DFT results

OH-covered bixbyite-type Y₂O₃(111) with 3.1 nm⁻² bridge-bonded OH, after one-for-one Br-for-OH exchange of 0.5 OH nm⁻² (A = 1.94 nm² per surface cell) was studied in r2SCAN+rVV10, where its vacuum-level shift ΔE_vac from the unmodified surface, with the slab-interior potential as reference equals 0.40 eV.